DFT results

tetragonal Tl$_{2}$Te$_{5}$ (I4/m) was studied in PET-OMat-S (machine-learned potential), where its bulk modulus equals 18 GPa.